HfSnS2Se2 in P-3m1 | PET-MAD-S 1.6+D3(BJ) (machine-learned potential) | lowest optical phonon at the zone centre (negative if imaginary) 28.20 cm⁻¹
Hg7SeTe6 in R3m | Stillinger-Weber (force field) | lowest optical phonon at the zone centre (negative if imaginary) 16.01 cm⁻¹
Pt2AgAu in P2/m, -1% biaxial strain in the (001) plane | DFT-PBEsol | lowest optical phonon at the zone centre (negative if imaginary) 68.49 cm⁻¹
Na2Li2SrP2 in R-3m | DFT-PBEsol | lowest optical phonon at the zone centre (negative if imaginary) 105.3 cm⁻¹
ordered In0.8Al0.2Sb in I-4 | PET-MAD-S 1.6 (machine-learned potential) | lowest optical phonon at the zone centre (negative if imaginary) 51.80 cm⁻¹
La2Pd2PSbO2 in P4mm, on the lattice of La2Pd2PAsO2 | SevenNet-0 (machine-learned potential) (remark: doubtful: it relaxed to a cell whose proportions differ from the given one's by over 8%) | lowest optical phonon at the zone centre (negative if imaginary) 61.87 cm⁻¹
Ge2STeSe2 in Cm | HSE06+D3(BJ) | lowest optical phonon at the zone centre (negative if imaginary) 60.99 cm⁻¹
MgAg2SiSe4 in I-4 | DFT-HSE06 | lowest optical phonon at the zone centre (negative if imaginary) 27.39 cm⁻¹